{"compound": "C2/c SrGa4O7(100) on P42/mnm SnO2(101)", "method": "r2SCAN+rVV10 with HSE06 band edges", "valence band offset (film relative to the substrate) [eV]": 0.440, "conduction band offset (film relative to the substrate) [eV]": 1.96}
{"compound": "TiPtSn(100) deposited on Cu2ZnGeTe4(100), fit 2", "method": "r2SCAN+rVV10 with HSE06 band edges", "valence band offset (film relative to the substrate) [eV]": -0.282, "conduction band offset (film relative to the substrate) [eV]": 0.534}